Calculated properties

At the HSE06 on r²SCAN geometries level, potassium interstitial in amorphous SrTiO$_3$ (+1 charge state, average over supercells) (remark: not checked against measurements; a learned potential made the glass; a lower path may be missing) shows an energy barrier to migrate 10 Å from the most stable site of 2.12 eV.
At the r²SCAN+rVV10 on r²SCAN geometries level, an extra Sr atom in amorphous SiO2 (charge +2, mean over cells) (remark: not checked against measurements; a learned potential made the glass) shows an energy barrier to migrate 10 Å from the most stable site of 1.20 eV.
At the PBEsol on r²SCAN geometries level, copper interstitial in amorphous Sc$_2$O$_3$ (+1 charge state, average over supercells) (remark: not checked against measurements; a learned potential made the glass) shows an energy barrier to migrate 10 Å from the most stable site of 1.29 eV.
At the PBEsol on r²SCAN geometries level, borosilicate glass with 4 B per 15 Si and one extra Co atom (0 charge state, average over supercells) (remark: not checked against measurements; the glass is a bond-switching model; an electronic state is unsure) shows an energy barrier to migrate 10 Å from the most stable site of 1.49 eV.
According to HSE06 on r²SCAN geometries, an extra La atom in amorphous Ta2O5 (charge +3, mean over cells) (remark: not checked against measurements; a learned potential made the glass; a lower path may be missing) has an energy barrier to migrate 10 Å from the most stable site of 3.42 eV.
According to PBEsol on r²SCAN geometries, an extra Ru atom in amorphous Si2N2O (charge 0, mean over cells) (remark: not checked against measurements; a learned potential made the glass; the guest binds to a flaw of the glass in some cells) has an energy barrier to migrate 10 Å from the most stable site of 3.03 eV.
At the r²SCAN+rVV10 on r²SCAN geometries level, magnesium interstitial in amorphous Si$_2$N$_2$O (0 charge state, average over supercells) (remark: not checked against measurements; a learned potential made the glass; a lower path may be missing; the guest binds to a flaw of the glass in some cells) shows an energy barrier to migrate 10 Å from the most stable site of 3.26 eV.
According to PBEsol on r²SCAN geometries, a single Li atom inserted into an amorphous SiN:H network with 20 at.% H (0 charge state, average over supercells) (remark: not checked against measurements; the glass is a bond-switching model; charge or spin leaves the guest in some cells; the guest binds to a flaw of the glass in some cells) has an energy barrier to migrate 10 Å from the most stable site of 1.09 eV.
According to HSE06 on r²SCAN geometries, aluminum interstitial in amorphous MgAl$_2$O$_4$ (+3 charge state, average over supercells) (remark: not checked against measurements; a learned potential made the glass; a lower path may be missing) has an energy barrier to migrate 10 Å from the most stable site of 3.56 eV.
According to HSE06 on r²SCAN geometries, an extra Ag atom in hydrogenated amorphous silicon, with 10% H (charge +1, mean over cells) (remark: not checked against measurements; a learned potential made the glass) has an energy barrier to migrate 10 Å from the most stable site of 1.17 eV.
At the r²SCAN level, an extra Cs atom in amorphous InGaZnO4 (charge +1, mean over cells) (remark: not checked against measurements; a learned potential made the glass; a lower path may be missing) shows an energy barrier to migrate 10 Å from the most stable site of 3.84 eV.
At the DD-PBE0 on r²SCAN geometries level, an interstitial Cu in OSG (SiCOH) (a quarter of bridging linkages CH$_2$) (+1 charge state, average over supercells) (remark: not checked against measurements; the glass is a bond-switching model) shows an energy barrier to migrate 10 Å from the most stable site of 0.76 eV.